* OH/H-terminated Si(100)-(2×1) (one of each per dimer, all OH on the same side of the dimer row), reaction O-H* + MgCp2 → O-Mg(C5H5)* + CpH (first ligand exchange), calculated in a cell of 1.18 square nanometers: transition-state theory on HSE06-D3(BJ)//r²SCAN+rVV10 (remark: r2SCAN+rVV10 missed its lab check on barriers; a higher saddle may lie on the way) log_10 k(100 °C) for barrier crossing by the adsorbed reactant (k in s⁻¹) 9.7, log_10 k(200 °C) for barrier crossing by the adsorbed reactant (k in s⁻¹) 10.4, log_10 k(300 °C) for barrier crossing by the adsorbed reactant (k in s⁻¹) 10.9, log_10 k(400 °C) for barrier crossing by the adsorbed reactant (k in s⁻¹) 11.2
* SiH3I adsorbed on Si-terminated NiSi2(111): r²SCAN+rVV10//rev-vdW-DF2 (remark: the same calculation in rev-vdW-DF2 missed its lab check on binding energies) harmonic Gibbs free energy of adsorption at 10 Pa and 200 °C 0.77 eV, harmonic Gibbs free energy of adsorption at 10 Pa and 300 °C 1.00 eV, harmonic Gibbs free energy of adsorption at 10 Pa and 400 °C 1.22 eV
* monoclinic HfO$_2$, phosphorus substitutional on oxygen (P$_\text{O}$), charge +1, on the O site with 3 Hf at 2.04 to 2.14 Å, atom: O with 1 P at 1.78 Å and 3 Hf at 2.11 to 2.23 Å, 1.8 Å from the defect: r²SCAN QTAIM atomic charge of O in the ground state -1.37 e, change in O Bader charge relative to the perfect crystal -0.08 e
* step in which adsorbed CH$_3$CH$_2$C(O)CHCCHCHCH and adsorbed O react to give adsorbed CH$_3$CHC(O)CHCCHCHCH and adsorbed OH on Ru(0001): harmonic transition-state theory on r²SCAN+rVV10//rev-vdW-DF2 (remark: the same calculation in rev-vdW-DF2 missed its lab check on barriers; the barrier may be too low, as DFT didn't follow the whole path) log10 of the site-normalized forward rate constant in s⁻¹ at unit coverages, 200 °C 0.3, log10 of the site-normalized forward rate constant in s⁻¹ at unit coverages, 300 °C 2.4, log10 of the site-normalized forward rate constant in s⁻¹ at unit coverages, 400 °C 4.0, base-10 logarithm of the per-site reverse rate constant in s⁻¹ at 300 °C and unit coverages 3.7
* gaseous ZnH, name: zinc monohydride: binary-encounter-Bethe (BEB) theory on Hartree-Fock orbitals with an ωB97M-V threshold (remark: not checked against measurements) maximum total EI cross section 3.90 Å², electron energy at the peak of the ionisation cross section 61 eV
* an isolated pair of neutral Na and P atoms, lowest electronic state found, classical scattering by the repulsive part of the potential, by centre-of-mass energy: scalar-relativistic r²SCAN (remark: not checked against measurements) momentum-transfer cross section at 100 eV 2.40 Å², momentum-transfer cross section at 300 eV 1.34 Å², momentum-transfer cross section at 1000 eV 0.592 Å², momentum-transfer cross section at 3000 eV 0.234 Å²
* Ga(NEt2)3 adsorbed on hydroxylated α-Al2O3(0001), with 15.3 bridging OH per nm², coverage 0.73 per nm², intact: r²SCAN+rVV10 (remark: a bond of the surface opens) total Bader charge summed over the adsorbate atoms, net of nuclear charge 0.01 e, change in vacuum level on adsorption 0.48 eV
* symmetric Σ17 (334) tilt boundary about [1$\bar{1}$0] in rock-salt-structured MgO: GGA-PBEsol (remark: not checked against measurements) GB energy 2.158 J m⁻²
* am-InGaZnO$_4$, O atom (bonded to 2 In, 1 Ga and 1 Zn; to 2 In and 1 Ga without the defect; 2.60 Å from the defect) at interstitial H (charge -1; as H on metal; nearest metals Ga at 1.7 Å, Zn at 1.8 Å, Ga at 2.9 Å, Zn at 2.9 Å and Ga at 3.2 Å): LAK on r²SCAN geometries (remark: such values missed their lab check; a learned potential made the glass; usually not the lowest form at this charge) ¹⁷O NMR quadrupolar coupling parameter C_Q 3.03 MHz
* Ge3≡Ge• dangling bond near the Al$_2$O$_3$/Ge(001) interface, 0.6 Å into the Ge from interface 2, the lower (001) face of Ge against Al2O3, total charge 0, reaction: Ge• + H2 → Ge-H + H: HISS (remark: one path at one site in one model; the released atom ends up bonded, not free; an end point may not be fully relaxed; not checked against measurements) IS energy referenced to the separated reactants, neutral dangling bond and gas-phase H$_2$ 0.17 eV, E$_{TS}$ relative to neutral DB + H$_2$(g) 1.54 eV, E(separated products) − E(separated reactants) 1.43 eV
* 3C-Ag, relaxed using the r2SCAN functional: r²SCAN with spin–orbit coupling ρλ at constant λ 8.52 ×10⁻¹⁶ Ω m²
* BN (space group F-43m), vacancy on N's site, charge +3, no free-carrier scattering, 1e20 defects/cm³, 300 K, relaxation-time approximation: r²SCAN + T-matrix and Boltzmann transport (remark: this method missed its lab check on dopants that give free carriers; the defect's scattering is probably a little low; a lower structure may have been missed; this charge state may not be the stable one) frequency below which phonons carry 50% of the heat 6.1 THz, phonon mean free path at 50% cumulative thermal conductivity 400 nm
* bare Cu(111), reaction [C2H5S]* + HfCl4 → Cl* + [C2H5S]HfCl3 at a full inhibitor layer of ethanethiol (bound by EtSH → C2H5S* + ½ H2; 6.1 per nm²), 1.48 nm² cell, gas at 10 Pa: transition-state theory on optB88-vdW//r²SCAN+rVV10 (remark: not checked against measurements; a lower path may exist; from a constrained structure, not a true saddle; the separated products may be too high; the top may be a constrained point on the way into the layer; with estimated vibrations) log10 of the net turnover frequency in s⁻¹ at 150 °C, neglecting competing reactions -10.7, log10 of the net turnover frequency in s⁻¹ at 250 °C, neglecting competing reactions -8.7, log10 of the net turnover frequency in s⁻¹ at 350 °C, neglecting competing reactions -7.2
* Al(C2H5)3 adsorbed on Al/Rh-terminated RhAl(110): RPBE//rev-vdW-DF2 (remark: the same calculation in rev-vdW-DF2 missed its lab check) adsorption energy E$_{ads}$ (negative = bound) -0.16 eV, formation energy referenced to solid Al and gas-phase CH$_4$ and H$_2$ 4.80 eV
* third intermediate in the aqueous cleavage of the Si-O bond of SiF3-OAs(OH)2 (a cluster model of arsenic-doped oxide) by H3PO4, 3 further explicit waters, etchant at 1 mol/L, associative path; at this point: adduct: B3LYP-D4/C-PCM Si–O_LG distance (LG: leaving group) 1.865 Å
* amorphous In-Ga-Zn oxide (In:Ga:Zn = 1:4:1), O atom (bonded to 1 In and 2 Ga; 3.04 Å from the defect) at interstitial H (charge -1; as a hydroxyl; nearest metals Ga at 2.4 Å, Zn at 2.6 Å, In at 2.8 Å, In at 2.9 Å and Ga at 3.2 Å): HSE06 on r²SCAN geometries (remark: such values missed their lab check; a learned potential made the glass; metals trap two of the electrons, and in HSE06 such forms are almost never as stable as charge +1) ¹⁷O NMR quadrupolar coupling parameter C_Q 5.91 MHz